formula & case & method & remark & log10(k$_{Eyring}$/s⁻¹) per bond at 80 °C in pure water & log10(k$_{Eyring}$/s⁻¹) per bond at 160 °C in pure water \\
\hline
neutral aqueous hydrolysis of Si(GeH$_{3}$)(OH)F–GeH$_{3}$ (a cluster mimicking SiGe) at the Si–Ge bond & associative route in pure H₂O, 3 explicit waters in addition to the reactants & r2SCAN-D4/SMD//B3LYP-D4 & this method missed its lab check; the change with temperature is unreliable; ωB97M-V's barriers for Ge and SiGe are far above those from measured etch rates & 2.6 & 2.8 \\